{"formula": "O8 Rb3 Sc1 Ta2", "sg": "P3̄m1, No. 164", "xc": "r2SCAN meta-GGA", "n-type DOS effective mass [mₑ]": 2.3, "effective density of states for electrons at T = 300 K [per cm³]": 8.6e+19, "gap to the next-higher conduction band [eV]": 0.00, "effective mass (holes) [mₑ]": 3.3, "density-of-states mass md* for holes [mₑ]": 8.3, "effective density of states in the valence band at 300 K [per cm³]": 6e+20}
{"formula": "Al1 Au5", "sg": "C2/m, No. 12", "xc": "r2SCAN meta-GGA", "average Bader volume of Au [Å3]": 19.3, "average Bader volume of Al [Å3]": 5.9}
{"formula": "LuAl3C3", "sg": "P63/mmc", "xc": "r²SCAN shifted to the HSE06 gap", "ordinary index no at 589 nm (E ⊥ c)": 3.62, "refractive index along the c axis at 589 nm": 3.52}
{"formula": "Ba2 O15 P5 Rb1", "sg": "Pc, No. 7", "xc": "r2SCAN meta-GGA", "ΔEf [eV/atom]": -2.67}
{"formula": "Y2Co2Al", "sg": "Immm", "xc": "r2SCAN meta-GGA", "Curie temp. [K]": 553, "magnetic transition temperature (MFA) [K]": 904, "TCW [K]": 904, "energy width of the spin-wave spectrum [meV]": 783}
{"formula": "Ge2 Nb1 S4 Ta1", "sg": "P6̄m2, No. 187", "xc": "HSE06 hybrid DFT", "theoretical band-gap energy [eV]": 0.00}
{"formula": "SrCoIrP2", "sg": "I-4m2", "xc": "r2SCAN meta-GGA", "cell volume per atom [Å3/atom]": 17.6}
{"formula": "Au1 Ba6 Rh2", "sg": "C2/m, No. 12", "xc": "r2SCAN meta-GGA", "NN Ba–Rh separation [Å]": 2.79, "NN Ba–Au separation [Å]": 3.21}
{"formula": "Bi2 Sb1 Zr6", "sg": "P6̄2m, No. 189", "xc": "r2SCAN meta-GGA", "mean Bader effective charge QB of Zr [e]": 0.90, "mean Bader effective charge QB of Bi [e]": -1.69, "mean Bader effective charge QB of Sb [e]": -2.04}
{"formula": "Mo3Pt2N", "sg": "P4132", "xc": "r2SCAN meta-GGA", "molybdenum 4d density of states at the Fermi energy per eV per molybdenum atom": 0.28, "platinum 5d density of states at the Fermi energy per eV per platinum atom": 0.16, "nitrogen 2p density of states at the Fermi energy per eV per nitrogen atom": 0.058}
{"formula": "Ag1 Cl6 Li1 Mn1", "sg": "P3̄1c, No. 163", "xc": "r²SCAN+U shifted to the HSE06 gap", "refractive index n (λ → ∞)": 3.01, "electronic contribution to the dielectric constant": 9.07, "n at 589 nm": 1.39, "Δn(λ → ∞)": 0.138, "Δn(589 nm)": 0.455, "lowest photon energy with direct absorption coefficient α_dir ≥ 1 μm⁻¹ [eV]": 1.01}
{"formula": "Cu8O7", "sg": "Cm", "xc": "HSE06 hybrid DFT", "theoretical minimum vertical gap between the valence and conduction bands [eV]": 0.48}
{"formula": "Cu5 Ni2 Zn5", "sg": "C2/m, No. 12", "xc": "r2SCAN meta-GGA", "reflectance at 450 nm [%]": 57, "reflectance at 550 nm [%]": 68, "reflectance at 633 nm [%]": 69, "reflectance at 650 nm [%]": 69}
{"formula": "Ba4PdIn3", "sg": "Pmm2", "xc": "r2SCAN meta-GGA", "spontaneous magnetization [T]": 0.027, "spin polarisation P(EF) [%]": 12}
{"formula": "Fe7 Ni2 Y3", "sg": "R3̄m, No. 166", "xc": "r2SCAN meta-GGA", "cell volume per atom [Å3/atom]": 15.5}
{"formula": "Ge2 Mg3 Ni2", "sg": "Pbcm, No. 57", "xc": "r2SCAN meta-GGA", "average Bader volume of Mg [Å3]": 6.4, "average Bader volume of Ni [Å3]": 20.2, "average Bader volume of Ge [Å3]": 26.7}
{"formula": "Ir1 La4 Se1 Te2", "sg": "P2/m, No. 10", "xc": "r²SCAN+rVV10", "absorption cross section per unit volume of a small sphere in water from 400 to 700 nm [μm²/μm³]": 9.1, "absorption cross section per unit volume of a small sphere in water from 700 to 1350 nm [μm²/μm³]": 11}
{"formula": "Ag1 Ba1 Li1 S4 Si1", "sg": "I4̄, No. 82", "xc": "HSE06 hybrid DFT", "theoretical minimum vertical gap between the valence and conduction bands [eV]": 3.00, "theoretical band-gap energy (incl. SOC) [eV]": 2.99}
{"formula": "N1 Te1 Ti3", "sg": "Cmcm, No. 63", "xc": "r2SCAN meta-GGA", "cell volume per atom [Å3/atom]": 15.0}
{"formula": "Pd1 Rh2 Sn3 Y3", "sg": "P6̄2m, No. 189", "xc": "r2SCAN meta-GGA", "mean imaginary part of the interband dielectric function from 800 to 2500 nm": 21}
{"formula": "Sm3Ga", "sg": "Pm-3m", "xc": "r2SCAN meta-GGA", "absorption cross section per unit volume of a small sphere in water from 400 to 700 nm [μm²/μm³]": 17, "absorption cross section per unit volume of a small sphere in water from 700 to 1350 nm [μm²/μm³]": 3.8}
{"formula": "B6 O18 Sn1 Sr7", "sg": "R3̄, No. 148", "xc": "r2SCAN meta-GGA", "mean Bader effective charge QB of Sr [e]": 1.66, "mean Bader effective charge QB of Sn [e]": 2.61, "mean Bader effective charge QB of B [e]": 2.39, "mean Bader effective charge QB of O [e]": -1.59}
{"formula": "Zr4VFe5", "sg": "P4/mmm", "xc": "r2SCAN meta-GGA", "net spin moment [μ_B/atom]": 0.27}
{"formula": "Br5 Ga1 U1", "sg": "C2/c, No. 15", "xc": "r²SCAN+U", "spontaneous magnetization [T]": 0.086}